Calculated properties

Tl9GdTe6 in I4/m by r2SCAN+rVV10 → ⟨q_Bader⟩(Tl) 0.39 e, ⟨q_Bader⟩(Gd) 1.73 e, ⟨q_Bader⟩(Te) -0.88 e
Zr5TaRh6 in C2/m by r2SCAN → CIELAB lightness L* 77, CIE a* 1, b* 3, CIELAB chroma 3
BaSrPtAl in R3m by r2SCAN+rVV10 → density of electronic states at εF 0.71 per eV per atom
Er5Ni2In4 in Pbam by r2SCAN (remark: metallic, and in good metals electrons carry most of the heat) → Pugh's ductility index (B/G) 1.81, speed of longitudinal sound waves 3.72 km s⁻¹, S-wave velocity VS 2.10 km s⁻¹, average acoustic velocity 2.34 km s⁻¹, Debye characteristic temperature 247 K, κph,min 0.55 W m⁻¹ K⁻¹